First-principles data

Ag3Mn2F7 (Cm)
functional: r2SCAN+U
volume: 13.7 Å³/atom

potassium hexachloroniobate(IV) (P21/c, No. 14)
functional: r2SCAN meta-GGA
ρ: 2.49 g/cc
energy above the convex hull of competing phases: -44 meV per atom
cohesive energy: 3.68 eV per atom

MnGeTe2 (R-3m, No. 166)
functional: r2SCAN+rVV10
heat of formation: -0.25 eV per atom

MoKrI3 (Pmma, No. 51)
functional: r2SCAN+rVV10
calculated bandgap: 1.81 eV

Cu5Li2S5 (P3m1, No. 156)
functional: r2SCAN meta-GGA
heat of formation: -0.55 eV per atom

orthorhombic sodium chromate (Cmcm, No. 63)
functional: DFT (PBE)
total magnetic moment per atom: 0.00 Bohr magnetons per atom

BiPbAc2Sb3 (P-4m2, No. 115)
functional: r2SCAN+rVV10
volume: 35.5 Å³/atom

LiKF2 (I41/amd, No. 141)
functional: HSE06 hybrid DFT
volume: 14.7 Å³/atom